Calculated properties

* bilayer of α-In2Se3-type Ga2Se3 (fourfold side down) on α-In2Se3-type Ga2Se3 (fourfold side up) in AcBbA CbBaC stacking, sites labeled bottom to top, uppercase for anions and lowercase for cations: HSE06-D3(BJ) on r²SCAN+rVV10 geometries (remark: not checked against measurements; sensitive to the layer spacing, which this method didn't relax) energy relative to AcBbA BaAcB stacking -5.69 meV per unit cell
* AlN (space group P63mc), cleavage through a sheet of P on N sites in the (10-10) plane, wurtzite structure, 1.62 P per nm² or 1 per 4 primitive cells of the plane, neutral cell, cut between atomic planes 1.79 Å apart, with Al and N outermost on both sides: r2SCAN meta-GGA rigid separation energy (rigidly separated, far apart) 5.535 J/m²
* Fe (iron) (space group Im-3m), bound vacancy–hydrogen pair, ferromagnetic phase: r²SCAN on rescaled RPBE geometries (remark: not checked against measurements; this functional tends to overestimate metals' moments) log10 of the vacancies per host atom needed to trap half of the H (100 °C) -7.4, log10 of the vacancies per host atom needed to trap half of the H (400 °C) -4.4, log10 of the vacancies per host atom needed to trap half of the H (800 °C) -3.0
* amorphous indium gallium zinc oxide with an atomic ratio of In:Ga:Zn = 3:1:1, In atom (bonded to 6 O; 3.72 Å from the defect) at an O vacancy (charge 0; the missing O was bonded to 3 In; nearest metals In at 1.7 Å, In at 1.8 Å, In at 2.2 Å, In at 3.2 Å and Ga at 3.6 Å): r2SCAN meta-GGA (remark: not checked against measurements; a learned potential made the glass; with the core hole its sign may differ) initial-state In 1s binding-energy shift (relative to its element's mean in the defect-free film) -0.07 eV, initial-state In 1s binding-energy shift (relative to the same atom without the defect) -0.01 eV